First-principles data

| formula | space group | system | method | remark | result |
|---|---|---|---|---|---|
| MgTa2N4 | Cmcm | C substituting for N (next to 2 Mg and 2 Ta), 1 in 24 | r²SCAN | - | calculated largest energy gap near the Fermi level 0.514 eV; calculated occupied-unoccupied gap 0.514 eV |
| B5SbAs4 | R3m | neutral B vacancy (site 3 of 5), 30-atom cell, from the pure elements | PBEsol | - | E_form 2.24 eV |
| SnI₂O₆F₂ | - | Cl at the O position (Cl_O) (site 1 of 3) in a sheet, 1 in 18 | PBEsol | doubtful | calculated largest energy gap near the Fermi level 1.524 eV |
| MgSc₂Se₄ spinel | - | - | PBEsol | doubtful | static k value 17.0 |
| SrCaSi4 | P-3m1 | - | PBEsol | - | average DOS within approximately ±0.2 eV of the Fermi level 0.209 states/eV per atom |
| Fe₅Ga(100) surface | Cmmm, #65 | 7.8 Å film | HSE12 | - | net magnetization 2.48 μB/atom |
| rock-salt ZrN | Fm-3m | Se substituting for N, 1 in 27 | r²SCAN | - | substitution energy E_sub 4.35 eV |
| MgCuP | P-62m | - | PET-OMat-S (machine-learned potential) | - | lowest optical-branch frequency at the BZ center (negative for an imaginary mode) 81.05 cm-1 |
| Ag₂CdSiS₂Se₂ | Fmm2, #42 | - | PBE0-1/3+SOC | - | calculated largest energy gap near the Fermi level 2.788 eV; calculated occupied-unoccupied gap 2.788 eV |
| ordered Cd₀.₂Hg₀.₈Te | I-4, #82 | neutral Te self-interstitial (Teᵢ), 30-atom cell | vdW-DF-cx | - | calculated occupied-unoccupied gap 0.048 eV |
| Y₅ScN₆(010) surface | C2/m, #12 | 5.1 Å film | HSE06 | - | ionisation energy 2.60 eV |
| Ag₇Cu₃ | P4mm, #99 | - | PBEsol | without LO-TO splitting | highest-frequency Γ mode without LO–TO splitting 222 cm-1 |
| titanite-type CaGe₂O₅ | C2/c, #15 | Ga at the Ge position (Ga_Ge) (6-fold site), 1 in 8 | DD-PBE0 | doubtful: the run may have ended in a false, metastable or unconverged electronic or spin state | maximum local spin moment 0.332 μ_B |
| Ni₃Bi₂Te₂ | - | slab model of the (001) surface, about 12 Å thick (on the ordered crystal's own axes), with Sb for the outermost Bi | r²SCAN | - | average DOS within approximately ±0.2 eV of the Fermi level 0.580 states/eV per atom |
| Ni₂AgCuIn₈(110) surface | P422, #89 | 13.9 Å film | HISS | doubtful: it includes the strain energy of another functional's geometry | E_surf 0.67 J m⁻² |
| Mo2VSnS8 | P3m1 | Sb substituting for Mo (site 1 of 2), 1 in 6 | rVV10 | - | average DOS within approximately ±0.4 eV of the Fermi level 0.316 states/eV per atom; spin polarization near the Fermi level -13.90 %; net μ_spin per cell 2.667 μ_B; maximum local spin moment 0.875 μ_B |